DFT results

Task: estimate the r²SCAN result for an O atom (bonded to 3 In; 1.64 Å from the defect) at interstitial H (charge +1; as a hydroxyl; nearest metals Zn at 2.4 Å, In at 2.5 Å, In at 2.6 Å, In at 2.7 Å and In at 2.7 Å) in amorphous 4:1:1 indium-gallium-zinc oxide (remark: such values missed their lab check; a learned potential made the glass; the sign means little, as η is near 1).
Answer: quadrupole coupling C_Q of ¹⁷O 1.31 MHz and field-gradient asymmetry η 0.95

Task: estimate the LAK on r2SCAN geometries result for an O atom (bonded to 2 In, 1 Ga and 1 Zn; 3.78 Å from the defect) at an O vacancy (charge 0; the missing O was bonded to 3 In and 1 Zn; nearest metals Zn at 1.6 Å, In at 2.0 Å, In at 2.2 Å, In at 2.4 Å and In at 3.6 Å) in amorphous 5:1:3 indium-gallium-zinc oxide (remark: such values missed their lab check; a learned potential made the glass; it may ionize in a larger cell; the sign means little, as η is near 1).
Answer: quadrupole coupling C_Q of ¹⁷O -1.42 MHz

Task: estimate the HSE06 on r2SCAN geometries result for an O atom (bonded to 1 In and 2 Zn; 2.74 Å from the defect) at interstitial H (charge -1; as H on metal; nearest metals Ga at 1.6 Å, Zn at 1.7 Å, In at 3.3 Å, Ga at 3.4 Å and In at 3.4 Å) in low-density non-crystalline InGaZnO4 (mass density 5.24 g/cm³) (remark: such values missed their lab check; a learned potential made the glass; usually not the lowest form at this charge).
Answer: quadrupole coupling C_Q of ¹⁷O 5.31 MHz

Q: What does r²SCAN give for an O atom (bonded to 3 In; 2.66 Å from the defect) at an O vacancy holding one H (charge -1; as H on metal; the missing O was bonded to 3 In; nearest metals In at 1.8 Å, In at 2.0 Å, In at 2.5 Å, Zn at 2.6 Å and In at 3.6 Å) in amorphous 3:1:1 indium-gallium-zinc oxide (remark: such values missed their lab check; a learned potential made the glass; metals trap two of the electrons, and in HSE06 such forms are almost never as stable as charge +1)?
A: The quadrupole coupling C_Q of ¹⁷O is 5.16 MHz and the field-gradient asymmetry η is 0.28.